Computed values

With GGA-PBEsol, we obtain for Ga2AlP2Sb (space group P3m1) a softest optical mode frequency at q = 0 (negative if unstable) of 50.37 cm^-1.
Calculations on BaPbSn2O6 (space group P4/mmm) (+1.6% uniaxial strain along [110], other dimensions held) with HSE06@PBE yield a theoretical minimum vertical band gap of 3.304 eV.
With GGA-PBEsol, we obtain for δ3-MoN (+1.2% axial strain in the [0001] direction) a mean strain normal to the load axis of -0.360 %.
Calculations on Ga3Al2PAs4 (space group R3m) with DFT-LDA (remark: doubtful: it includes the strain energy of another functional's geometry) yield a formation energy of -0.40 eV atom⁻¹.
With GGA-PBEsol, we obtain for TiTa2V5C4 (space group P3m1) a volume per atom of 11.7 Å³/atom.
Calculations on SnZn3Te4 (space group P4/mmm) (P = 2 GPa) with r²SCAN yield a volume per atom of 24.8 Å³/atom.
With DFT-LDA, we obtain for 1T-PtSe2 (space group P-3m1) (remark: without LO-TO splitting) a highest Γ-point phonon frequency of 221 cm^-1.
With HSEsol, we obtain for Ba2HfZrO6 (space group P4/mmm) a theoretical VBM–CBM gap of 4.73 eV.
Calculations on NbP (space group I4_1md) (-1.6% axial strain in the [110] direction) with r²SCAN yield a volume per atom of 15.8 Å³/atom.
Calculations on GaAlNP (space group R3m) with r2SCAN+D4 yield a volume per atom of 15.0 Å³/atom.
Calculations on NbTaS2Se2 (space group P3m1) (+3% (0001) biaxial strain) with PBE+D3(BJ) yield an electronic density of states near the Fermi level (within about 0.2 eV) of 0.871 states/eV per atom, an energy difference ΔE with respect to the unstrained lattice of 22.29 meV per atom and an average in-plane stress (tensile positive) of 5.877 GPa.
Calculations on BaSrHf2O6 (space group P4/mmm) (+1% uniaxial strain along [110]) with GGA-PBE (remark: doubtful: the cells may differ in a second way, such as a distortion that only some of them made, so their differences needn't come from the stated change) yield a reciprocal of the direction-averaged inverse hole effective mass of 1.274 mₑ, an energy difference ΔE with respect to the unstrained lattice of -0.655 meV per atom and a longitudinal stress in uniaxial tension (+) or compression (−) of 2.733 GPa.